Calculated properties

We ran r2SCAN+rVV10 on a sheet of C (two monolayers in the same orientation, carbon above carbon) (remark: doubtful) and found that its E_vac − EF is 4.30 eV. When a sheet of IrO2 (bilayer, 180° twist, O above subsurface O) is calculated with PBEsol, the E_vac − EF is 6.37 eV. When a sheet of InScSTe2 (two layers, turned 180°, S over In) is calculated with PBE+D3(BJ) (remark: doubtful), the E_vac − EF is 4.60 eV. We ran PBE+D3(BJ) on a sheet of PbAl2GeI2 (parallel bilayer, I-on-Pb stacking) (remark: doubtful) and found that its E_vac − EF is 3.84 eV.